{"formula": "uncharged 180° domain wall in an SnS-type monolayer of SiTe", "case": "two walls every 6 cells, initial wall centre on a row whose metal sits up", "xc": "r²SCAN+rVV10", "remark": "not checked against measurements; the wall may be at a saddle, and functionals differ widely", "maximum polar displacement within a domain as a fraction of the single-domain value": 0.56}
{"formula": "alpha-alumina", "case": "aluminum-site technetium, charge -1, spin 1/2, about C3 symmetry, nucleus: Al with 6 O at 1.81 to 1.99 Å, 3.52 Å from the atom with the most spin, mean of 3 alike", "xc": "r²SCAN on HSE06 geometries", "remark": "the isotropic part lacks core polarization", "²⁷Al isotropic hyperfine coupling constant [MHz]": -2.45, "²⁷Al anisotropic hyperfine constant b (A∥ = a + 2b) [MHz]": 0.38}
{"formula": "amorphous Ga-Zn oxide (Ga:Zn = 1:2)", "case": "O atom (neighbours Zn at 1.95 Å (which has 3 O), Zn at 1.99 Å (4 O), Ga at 2.06 Å (5 O), Zn at 2.11 Å (5 O); 2.63 Å from the defect) at an O vacancy (charge +2; the missing O was bonded to 4 Zn; nearest metals Zn at 2.2 Å, Zn at 2.6 Å, Zn at 2.8 Å, Ga at 3.1 Å and Zn at 3.3 Å)", "xc": "r²SCAN with half a core hole", "remark": "such values missed their lab check; a learned potential made the glass; includes a lasting rearrangement of the glass", "O K-edge XANES onset shift (same atom, with defect minus without) [eV]": -0.30, "centre-of-gravity shift of the O K-edge absorption spectrum with respect to the same atom in the defect-free cell [eV]": -0.27}
{"formula": "amorphous In-Ga-Zn-O (In:Ga:Zn = 1:4:1)", "case": "Ga atom (bonded to 4 O; 2.92 Å from the defect) at an O vacancy holding two H (charge +2; as one H on metal and a hydroxyl; the missing O was bonded to 1 In, 1 Ga and 1 Zn; nearest metals Ga at 2.0 Å, In at 2.2 Å, Zn at 2.2 Å, Ga at 3.2 Å and Ga at 3.8 Å)", "xc": "HSE06 on r²SCAN geometries", "remark": "such values missed their lab check; a learned potential made the glass", "⁷¹Ga quadrupolar coupling constant C_Q [MHz]": -13.1}